## Pd-Ag compound Pd5Ag (Cmmm, No. 65), (010) slab, 17.6 Å film
EAM (force field) results
surface energy: 1.72 J/m²

## ScAgF4 (scandium silver fluoride) (P21/c, No. 14), (010) slab, 12.9 Å film
HSE06 results
surface energy: 0.44 J/m²